Computed values

1. Ti2Fe2Hf2Ge5 (Ibam, No. 72): DFT-PBE largest atomic spin magnetic moment 2.160 Bohr magnetons
2. RbKCuBr4 (I-4m2, No. 119): DFT-PBEsol frequency of the lowest Γ-point optical mode (negative values denote imaginary frequencies) -39.27 cm^-1
3. ZrNb5CN5 (P4mm, No. 99): MACE-MPA-0 (machine-learned potential) frequency of the lowest Γ-point optical mode (negative values denote imaginary frequencies) 43.43 cm^-1
4. SbPO5 (C2/c, No. 15): HSE06@PBE computed VBM–CBM gap 4.94 eV
5. Cu2Te (C2/c): DFT-PBE cell volume per atom 24.9 A^3/atom
6. ScInN2 (R-3m, No. 166): GW (G0W0 from PBEsol) computed VBM–CBM gap 2.98 eV
7. ZrTiN2 (P-6m2): DFT-PBE mean density of states in a window of roughly ±0.2 eV centred on EF 0.289 states/eV per atom, average Fermi velocity 4.084 10⁵ m/s, directionally averaged bare plasma frequency 4.307 eV, bare in-plane plasma frequency ωp,ab 3.364 eV, Drude plasma energy ħω_p along the c axis 5.746 eV, direction-averaged ρλ 14.36 10⁻¹⁶ Ω m²
8. 4H-Ge (P6_3/mmc, No. 194), ε_biax = +2.25% in the (10-10) plane, all other strains zero: Tersoff (force field) (remark: without LO-TO splitting) highest Γ-point phonon frequency 318 cm^-1 [experiment: unstrained Ge (diamond, Fd-3m): highest zone-centre phonon 300.7 cm⁻¹ (single crystal, 298 K, Raman scattering)]
9. Ge5Si (P2/m): DFT-PBEsol cell volume per atom 22.4 A^3/atom
10. AlB2 (P6/mmm), +2.25% biaxial strain in the (10-10) plane, other dimensions held: WC computed VBM–CBM gap 0.00 eV
11. tausonite (SrTiO3), under 20 GPa pressure: DFT-PBEsol static dielectric constant κ 102.2 [experiment: SrTiO3 (cubic, Pm-3m) at ambient pressure: static permittivity 300]
12. HfZr3O8 (I-42m, No. 121), (001) plane strained biaxially by +2.25%: DFT-PBE cell volume per atom 11.9 A^3/atom
13. Tl2KVF6 (Fm-3m, No. 225): RPBE net magnetic moment μ 0.20 Bohr magnetons per atom
14. Rb2Au2I5Cl (Cm, No. 8), (100) plane strained biaxially by -1%: PET-OMat-S (machine-learned potential) E_strained − E_unstrained 0.583 meV atom⁻¹, average in-plane stress (tensile positive) -0.224 GPa
15. NaRb3H4 (Pmmm, No. 47), uniaxially strained by +1% along [010], zero transverse strain: CHGNet 0.3.0 (machine-learned potential) E_strained − E_unstrained 0.218 meV atom⁻¹, σ (uniaxial, tension positive) 0.279 GPa
16. In3SbSe6, ultrathin sheet, in the unit cell of Bi3SbSe6: DFT (LDA) (remark: doubtful) EA 5.49 eV